First-principles data

## Fe4ZnGa in C2/m, monoclinic
HSE06 hybrid DFT results
density of electronic states g(E) within roughly 0.2 eV on either side of the Fermi level: 0.335 states/eV per atom
spin polarisation in the vicinity of the Fermi level: -22.61 %
maximum local spin moment: 2.837 μB

## CaRh2Ge2 in I4/mmm
HSE06 hybrid DFT results
density of electronic states g(E) within roughly 0.2 eV on either side of the Fermi level: 0.225 states/eV per atom

## Ta2Nb2C3 in R-3m, rhombohedral, (10-11) facet, 10.7 Å film
r²SCAN+SOC results
remark: doubtful: the cells may differ in a second way, such as a distortion that only some of them made, so their differences needn't come from the stated change
density of electronic states g(E) within roughly 0.2 eV on either side of the Fermi level: 0.380 states/eV per atom

## Nb4CrSi3 in I4/mcm, tetragonal, (101) facet, 8.8 Å film
HSE06 hybrid DFT results
density of electronic states g(E) within roughly 0.2 eV on either side of the Fermi level: 0.430 states/eV per atom

## CaMg5Pt6 in Cmmm, orthorhombic, (010) facet, 19.1 Å film
r2SCAN meta-GGA results
density of electronic states g(E) within roughly 0.2 eV on either side of the Fermi level: 0.298 states/eV per atom

## Au5Ag2Cu in I4/mmm, tetragonal
BEEF-vdW results
remark: doubtful
density of electronic states g(E) within roughly 0.2 eV on either side of the Fermi level: 0.241 states/eV per atom

## uranium borocarbide (UBC) in Cmcm, orthorhombic, (100) facet, 3.6 Å film
r2SCAN meta-GGA results
density of electronic states g(E) within roughly 0.2 eV on either side of the Fermi level: 1.395 states/eV per atom

## CrB-type YSi in Cmcm, (001) surface, 5.7 Å film
r²SCAN+D3(BJ)-ATM results
density of electronic states g(E) within roughly 0.2 eV on either side of the Fermi level: 1.106 states/eV per atom

## AuAgCuIn in P3m1, trigonal, (11-20) facet, 6.0 Å film
HSE06 hybrid DFT results
remark: doubtful
density of electronic states g(E) within roughly 0.2 eV on either side of the Fermi level: 0.275 states/eV per atom

## BaPtGa in P213, cubic, (001) facet, 10.2 Å film
TM results
density of electronic states g(E) within roughly 0.2 eV on either side of the Fermi level: 0.493 states/eV per atom

## Hf4InGaN2 in P-6m2, hexagonal, (11-20) facet, 8.0 Å film
GGA-PBEsol results
remark: doubtful
density of electronic states g(E) within roughly 0.2 eV on either side of the Fermi level: 0.562 states/eV per atom

## Rh3Al4 in R-3m, (0001) surface, 20.2 Å film
WC results
density of electronic states g(E) within roughly 0.2 eV on either side of the Fermi level: 0.464 states/eV per atom

## Co3PtNi2, slab model of the (001) surface, about 10 Å thick
HISS results
remark: doubtful: the run may have ended in a false, metastable or unconverged electronic or spin state
density of electronic states g(E) within roughly 0.2 eV on either side of the Fermi level: 0.240 states/eV per atom
spin polarisation in the vicinity of the Fermi level: -3.92 %
maximum local spin moment: 2.180 μB

## NiAlNO in P4/nmm, tetragonal, (101) facet, 6.3 Å film
r2SCAN meta-GGA results
density of electronic states g(E) within roughly 0.2 eV on either side of the Fermi level: 0.269 states/eV per atom

## Ir3Co in Imm2, orthorhombic, (100) facet, 5.4 Å film
r2SCAN meta-GGA results
density of electronic states g(E) within roughly 0.2 eV on either side of the Fermi level: 1.041 states/eV per atom
spin polarisation in the vicinity of the Fermi level: 2.32 %
maximum local spin moment: 2.236 μB

## ScIrGa2 in Cmcm, orthorhombic
rev-vdW-DF2 results
density of electronic states g(E) within roughly 0.2 eV on either side of the Fermi level: 0.614 states/eV per atom

## rutile vanadium dioxide, (100) facet, 9.1 Å film
GGA-PBEsol results
density of electronic states g(E) within roughly 0.2 eV on either side of the Fermi level: 0.470 states/eV per atom
spin polarisation in the vicinity of the Fermi level: 81.26 %
maximum local spin moment: 0.968 μB

## BaAu3Ge in I4mm, tetragonal
HSE06 hybrid DFT results
density of electronic states g(E) within roughly 0.2 eV on either side of the Fermi level: 0.367 states/eV per atom

## Co3Ga2 in P4/mmm, tetragonal, (110) facet, 7.9 Å film
HSE03 results
remark: doubtful: the cells may be in different spin or electronic states, so their differences needn't come from the stated change
density of electronic states g(E) within roughly 0.2 eV on either side of the Fermi level: 0.248 states/eV per atom
spin polarisation in the vicinity of the Fermi level: -1.93 %
maximum local spin moment: 2.211 μB

## Sr2Ti2As2OF2 in I4/mmm, tetragonal, (100) facet, 4.0 Å film
DFT-LDA results
density of electronic states g(E) within roughly 0.2 eV on either side of the Fermi level: 0.513 states/eV per atom

## V3WAl2C2 in P3m1, (11-20) surface, 7.3 Å film
r2SCAN meta-GGA results
density of electronic states g(E) within roughly 0.2 eV on either side of the Fermi level: 0.534 states/eV per atom

## Ti4FeNi in Cmmm, orthorhombic, (100) facet, 8.4 Å film
DFT-LDA results
density of electronic states g(E) within roughly 0.2 eV on either side of the Fermi level: 1.114 states/eV per atom

## Au5CuBi4, (110) film, about 12 Å thick, with P for the outermost Bi
r2SCAN meta-GGA results
density of electronic states g(E) within roughly 0.2 eV on either side of the Fermi level: 0.382 states/eV per atom

## Zr4Sb2AsP in P-3m1, trigonal
vdW-DF-C09 results
density of electronic states g(E) within roughly 0.2 eV on either side of the Fermi level: 0.248 states/eV per atom

## Ti3Se in Cmcm, orthorhombic, (010) facet, 14.1 Å film
mBEEF results
density of electronic states g(E) within roughly 0.2 eV on either side of the Fermi level: 0.983 states/eV per atom

## LiCu2Si in Fm-3m, (110) surface, 8.0 Å film
r2SCAN meta-GGA results
density of electronic states g(E) within roughly 0.2 eV on either side of the Fermi level: 0.305 states/eV per atom

## U2Pt2In in P4/mbm, (100) surface, 11.5 Å film
GGA-PBEsol results
remark: not the ground state
density of electronic states g(E) within roughly 0.2 eV on either side of the Fermi level: 2.573 states/eV per atom
spin polarisation in the vicinity of the Fermi level: 70.14 %
maximum local spin moment: 2.328 μB

## WNi3 in I4/mmm, tetragonal, (100) facet, 5.3 Å film
mBEEF results
density of electronic states g(E) within roughly 0.2 eV on either side of the Fermi level: 1.057 states/eV per atom

## Ti2Ta in P6/mmm, hexagonal, (10-11) facet, 6.8 Å film
GGA-PBEsol results
remark: doubtful: the cells may differ in a second way, such as a distortion that only some of them made, so their differences needn't come from the stated change
density of electronic states g(E) within roughly 0.2 eV on either side of the Fermi level: 1.983 states/eV per atom

## TaRh2Ga in P4/mmm
r²SCAN+D3(BJ)-ATM+SOC results
density of electronic states g(E) within roughly 0.2 eV on either side of the Fermi level: 0.448 states/eV per atom
⟨v_F⟩: 6.365 10⁵ m/s

## TiW3 in Immm, orthorhombic, (010) facet, 6.6 Å film
r2SCAN meta-GGA results
density of electronic states g(E) within roughly 0.2 eV on either side of the Fermi level: 1.059 states/eV per atom

## Ta2W in P-3m1, (0001) surface, 8.5 Å film
TM results
density of electronic states g(E) within roughly 0.2 eV on either side of the Fermi level: 1.027 states/eV per atom